Compound & Space group & Case & Functional & Remark & Result & expt. \\
\hline
orthorhombic Hf$_5$Ge$_4$ & Pnma & at 600 K & r2SCAN meta-GGA & metallic, and in good metals electrons carry most of the heat; the lattice part leaves out scattering by electrons, so may be too high & lattice thermal conductivity (a) 1.9 W/(m K); lattice thermal conductivity (b) 1.8 W/(m K); lattice thermal conductivity (c) 1.7 W/(m K) & - \\
orthorhombic Al$_4$VO$_7$ & Cmcm & at 300 K & r2SCAN+U & - & lattice thermal conductivity (a) 15 W/(m K); lattice thermal conductivity (b) 15 W/(m K); lattice thermal conductivity (c) 20 W/(m K) & - \\
rhombohedral ZnSe & R3m & at 300 K & r2SCAN meta-GGA & - & lattice thermal conductivity 16 W/(m K); isotopically pure lattice thermal conductivity 17 W/(m K); lattice thermal conductivity in 100 nm grains 7.3 W/(m K); lattice thermal diffusivity 9.3 mm²/s; isochoric heat capacity 1.73 MJ/(m³ K); heat capacity weighted anharmonic linewidth percent of frequency 0.93 & ZnSe (F-43m): thermal conductivity = 18 W/(m K) (300 K, CVD material) \\
orthorhombic Na$_2$Zn$_2$Si$_2$O$_7$ & Ama2 & at 300 K & r2SCAN meta-GGA & - & lattice thermal conductivity (a) 2.6 W/(m K); lattice thermal conductivity (b) 2.2 W/(m K); lattice thermal conductivity (c) 3.0 W/(m K) & - \\
trigonal Mg$_2$Mn$_2$Ta$_2$O$_9$ & P$\bar{3}$c1 & at 300 K & r2SCAN+U & - & lattice thermal conductivity 5.5 W/(m K); isotopically pure lattice thermal conductivity 5.5 W/(m K); lattice thermal conductivity in 100 nm grains 3.5 W/(m K); lattice thermal diffusivity 1.9 mm²/s; isochoric heat capacity 2.82 MJ/(m³ K); heat capacity weighted anharmonic linewidth percent of frequency 2.3 & - \\
tetragonal GaO & P4$_1$2$_1$2 & at 600 K & r2SCAN meta-GGA & - & lattice thermal conductivity (a) 3.7 W/(m K); lattice thermal conductivity (b) 3.7 W/(m K); lattice thermal conductivity (c) 5.1 W/(m K) & - \\
rhombohedral AsP & R$\bar{3}$m & at 300 K & r2SCAN+rVV10 & metallic, and in good metals electrons carry most of the heat; the lattice part leaves out scattering by electrons, so may be too high & lattice thermal conductivity 21 W/(m K); isotopically pure lattice thermal conductivity 21 W/(m K); lattice thermal conductivity in 100 nm grains 13 W/(m K); lattice thermal diffusivity 11 mm²/s; isochoric heat capacity 1.84 MJ/(m³ K); heat capacity weighted anharmonic linewidth percent of frequency 0.60 & - \\
orthorhombic CoSn$_2$O$_5$ & Cmcm & at 300 K & r2SCAN+U & - & lattice thermal conductivity 7.2 W/(m K); isotopically pure lattice thermal conductivity 7.3 W/(m K); lattice thermal conductivity in 100 nm grains 4.4 W/(m K); lattice thermal diffusivity 3.0 mm²/s; isochoric heat capacity 2.43 MJ/(m³ K); heat capacity weighted anharmonic linewidth percent of frequency 2.7 & - \\
orthorhombic NiMnO$_2$(OH) & Cmc2$_1$ & at 300 K & r2SCAN+U & - & lattice thermal conductivity 21 W/(m K); isotopically pure lattice thermal conductivity 21 W/(m K); lattice thermal conductivity in 100 nm grains 13 W/(m K); lattice thermal diffusivity 7.0 mm²/s; isochoric heat capacity 2.95 MJ/(m³ K); heat capacity weighted anharmonic linewidth percent of frequency 1.2 & - \\
Zn2SnSiAs4 & I-4 & at 300 K & r2SCAN meta-GGA & - & lattice thermal conductivity 15 W/(m K); isotopically pure lattice thermal conductivity 15 W/(m K); lattice thermal conductivity in 100 nm grains 5.9 W/(m K); lattice thermal diffusivity 9.1 mm²/s; isochoric heat capacity 1.64 MJ/(m³ K); heat capacity weighted anharmonic linewidth percent of frequency 0.63 & - \\
orthorhombic CoCr$_2$SeS$_3$ & Imm2 & at 300 K & r2SCAN meta-GGA & - & lattice thermal conductivity 17 W/(m K); isotopically pure lattice thermal conductivity 18 W/(m K); lattice thermal conductivity in 100 nm grains 6.8 W/(m K); lattice thermal diffusivity 8.4 mm²/s; isochoric heat capacity 2.05 MJ/(m³ K); heat capacity weighted anharmonic linewidth percent of frequency 0.53 & - \\
La2CoTiO6 & P21/c & at 600 K & r2SCAN+U & - & lattice thermal conductivity (a) 2.4 W/(m K); lattice thermal conductivity (b) 1.9 W/(m K); lattice thermal conductivity (c) 2.4 W/(m K) & - \\
orthorhombic CaZnOS & Pnma & at 300 K & r2SCAN meta-GGA & - & lattice thermal conductivity 7.4 W/(m K); isotopically pure lattice thermal conductivity 7.6 W/(m K); lattice thermal conductivity in 100 nm grains 4.1 W/(m K); lattice thermal diffusivity 3.6 mm²/s; isochoric heat capacity 2.04 MJ/(m³ K); heat capacity weighted anharmonic linewidth percent of frequency 1.6 & - \\
monoclinic ZrNF & P2$_1$/c & at 300 K & r2SCAN meta-GGA & - & lattice thermal conductivity 7.1 W/(m K); isotopically pure lattice thermal conductivity 7.1 W/(m K); lattice thermal conductivity in 100 nm grains 5.8 W/(m K); lattice thermal diffusivity 2.8 mm²/s; isochoric heat capacity 2.54 MJ/(m³ K); heat capacity weighted anharmonic linewidth percent of frequency 2.2 & - \\
trigonal LaTiSbO$_6$ & P312 & at 300 K & r2SCAN meta-GGA & - & lattice thermal conductivity (a) 5.3 W/(m K); lattice thermal conductivity (b) 5.3 W/(m K); lattice thermal conductivity (c) 4.3 W/(m K) & - \\
trigonal NaLiNb$_2$Se$_4$ & P$\bar{3}$m1 & at 600 K & r2SCAN meta-GGA & - & lattice thermal conductivity 3.9 W/(m K); isotopically pure lattice thermal conductivity 4.0 W/(m K); lattice thermal conductivity in 100 nm grains 3.1 W/(m K); lattice thermal diffusivity 1.9 mm²/s; isochoric heat capacity 2.10 MJ/(m³ K); heat capacity weighted anharmonic linewidth percent of frequency 4.8 & - \\